Calculated properties

Crystal & Space group & Case & Method & Site-averaged isomer shift δ$_{IS}$ (rel. to Ir metal) [mm/s] \\
\hline
Ir$_{3}$Co & C2/m & 193Ir Mössbauer parameters & r2SCAN & 0.40 \\
InIr$_{4}$La$_{2}$As$_{3}$ & P$\bar{4}$m2 & 193Ir Mössbauer parameters & r2SCAN & -0.51 \\
SmIrIn & P-62m & 193Ir Mössbauer spectrum & r2SCAN & 1.06 \\
MgTi2Ir3 & P4/mmm & 193Ir Mössbauer spectrum & r2SCAN & 1.00 \\
YMgIr & P-62m & 193Ir Mössbauer spectrum & r2SCAN & 2.11 \\
La12Co2Ir5 & C2/m & 193Ir Mössbauer spectrum & r2SCAN & 3.04 \\
Bi$_{4}$Ir & R$\bar{3}$m & 193Ir Mössbauer parameters & r2SCAN+rVV10 & -0.62 \\
PtIr$_{4}$Sc$_{5}$ & P4/mmm & 193Ir Mössbauer parameters & r2SCAN & 1.22 \\
Ir$_{6}$YB$_{5}$ & C2/m & 193Ir Mössbauer parameters & r2SCAN & 0.10 \\
Ir$_{3}$Fe$_{2}$Y$_{2}$B$_{4}$ & Fmmm & 193Ir Mössbauer parameters & r2SCAN & 1.06 \\
AlIr$_{3}$Y$_{3}$ & Cmcm & 193Ir Mössbauer parameters & r2SCAN & 1.60 \\
Ir$_{3}$RhNi$_{2}$ & C2/c & 193Ir Mössbauer parameters & r2SCAN & 0.61 \\
CuIr$_{4}$Ti$_{5}$ & P4/mmm & 193Ir Mössbauer parameters & r2SCAN & 1.50 \\
Mg4Ir2SnSi & P-6m2 & 193Ir Mössbauer spectrum & r2SCAN & 0.28 \\
Y2Ir5InB2 & P4/mbm & 193Ir Mössbauer spectrum & r2SCAN & -0.30 \\
Ir$_{12}$Mn$_{3}$V & P4/mmm & 193Ir Mössbauer parameters & r2SCAN & 0.52 \\
Ir$_{3}$Rh$_{2}$Y$_{2}$B$_{4}$ & Fmmm & 193Ir Mössbauer parameters & r2SCAN & -0.10 \\
Ba2RhIr3Sn4 & P-4m2 & 193Ir Mössbauer spectrum & r2SCAN & 0.04 \\
Ir$_{3}$Sc$_{2}$Si$_{4}$ & Cmce & 193Ir Mössbauer parameters & r2SCAN & 0.46 \\
Y5ZrIr6 & Immm & 193Ir Mössbauer spectrum & r2SCAN & 1.36 \\
Sc4Ir5Zn & P4/mmm & 193Ir Mössbauer spectrum & r2SCAN & 0.64 \\
GaIr$_{3}$Y$_{2}$Si$_{4}$ & P$\bar{4}$m2 & 193Ir Mössbauer parameters & r2SCAN & 0.82 \\
Ir$_{5}$VHf$_{6}$ & Cmmm & 193Ir Mössbauer parameters & r2SCAN & 1.40 \\
Ir3Ga & Imm2 & 193Ir Mössbauer spectrum & r2SCAN & -0.25 \\
SrIr2GaGe & P4/nmm & 193Ir Mössbauer spectrum & r2SCAN & 0.26 \\
Sn$_{3}$Ir$_{4}$Sr$_{2}$Ge & P$\bar{4}$m2 & 193Ir Mössbauer parameters & r2SCAN & -0.13 \\
Ir$_{8}$La$_{3}$Sr & R3m & 193Ir Mössbauer parameters & r2SCAN & 1.09 \\
Ir$_{3}$MgY$_{2}$Si$_{4}$ & P$\bar{4}$m2 & 193Ir Mössbauer parameters & r2SCAN & 0.92 \\
GaIr$_{5}$Ti$_{4}$ & P4/mmm & 193Ir Mössbauer parameters & r2SCAN & 0.92 \\
AgIr$_{3}$La$_{2}$Ge$_{4}$ & P$\bar{4}$m2 & 193Ir Mössbauer parameters & r2SCAN & 0.34 \\
Ga$_{6}$Ir$_{7}$Y$_{4}$ & Im$\bar{3}$m & 193Ir Mössbauer parameters & r2SCAN & 0.16 \\
Sn$_{3}$GaIr$_{2}$Ba$_{2}$ & Cm & 193Ir Mössbauer parameters & r2SCAN & 0.04 \\